When Mn3As (I-4, #82) is calculated with r2SCAN meta-GGA, the enthalpy of formation is -0.23 eV per atom.